Computed values

TlVO3 (thallium vanadium oxide) (#57), (010)-oriented surface, 11.0-Å-thick slab by r2SCANh → ionization potential (IP) 7.60 eV
CdAs (cadmium arsenide) (#61), (010)-oriented surface, 11.7-Å-thick slab by DFT-PBEsol → ionization potential (IP) 4.67 eV
FeOCl-type BrNTi, nanosheet, 1L by PBE+D3(BJ) → ionization potential (IP) 6.24 eV
ZnWO4 (C2/c), sheet, 1 layer by r2SCAN+rVV10 → ionization potential (IP) 7.94 eV
defect stannite Ga2S4Zn(101) surface, 4.6-Å-thick slab by DFT-PBEsol → ionization potential (IP) 6.31 eV
AlIn2PSb2(010) surface (#8), 4.4-Å-thick slab by DFT-PBEsol → ionization potential (IP) 5.13 eV
cubic Ag2O(111) surface, 10.9-Å-thick slab by PBE+D3(BJ) → ionization potential (IP) 5.02 eV
PbSiCS (R3m), sheet, 1 layer by DFT (r2SCAN) (remark: doubtful) → ionization potential (IP) 4.54 eV
ClRe3S4 (#2), nanosheet, 1L by PBE+D3(BJ) → ionization potential (IP) 6.78 eV
CaCd2As2 (calcium cadmium arsenide) (#164), (11-20)-oriented surface, 8.9-Å-thick slab by BLYP → ionization potential (IP) 4.05 eV
ordered Mg0.75Zn0.25O(11-20) surface (#166), 7.5-Å-thick slab by DFT-PBE → ionization potential (IP) 4.72 eV
GaInSTe, nanosheet by DFT (LDA) (remark: doubtful) → ionization potential (IP) 5.33 eV
MnCl3 (P3212), sheet, 1 layer by DFT (LDA) (remark: not the ground state) → ionization potential (IP) 6.89 eV
rock salt BrTl(001) surface (#225), 13.5-Å-thick slab by r2SCAN+SOC → ionization potential (IP) 5.71 eV
wurtzite InP (P63mc), (11-20) surface, 6.2 Å film by HSE06@PBE → ionization potential (IP) 5.88 eV [observed: InP (F-43m): ionisation energy = 5.7 eV (photoemission threshold)]
In3AlGaN2Sb3 (Cm), (010) surface, 8.0 Å film by DFT-PBE → ionization potential (IP) 4.61 eV
zircon-type HfO4Si(110) surface, 7.0-Å-thick slab by DFT (r2SCAN) → ionization potential (IP) 8.18 eV
β-Ga2O3 (C2/m), (100) surface, 18.2 Å film by DFT-PBE → ionization potential (IP) 7.02 eV
HLaS(100) surface (#129), 4.1-Å-thick slab by DFT-PBE → ionization potential (IP) 5.31 eV
ferroelectric orthorhombic HfO2(100) surface, 5.3-Å-thick slab by DFT-PBE → ionization potential (IP) 7.24 eV
ordered WSe1.5Te0.5 (#12), nanosheet, 1L by r2SCAN+D3(BJ) (remark: doubtful) → ionization potential (IP) 4.92 eV
Pb3S2Se(10-10) surface (#164), 14.6-Å-thick slab by HSE03 → ionization potential (IP) 4.98 eV
Pb2S2SeSn(11-20) surface (#156), 8.5-Å-thick slab by HSE06@PBE → ionization potential (IP) 4.81 eV
AsSbSnZn(11-20) surface (#160), 10.6-Å-thick slab by rev-vdW-DF2 → ionization potential (IP) 4.91 eV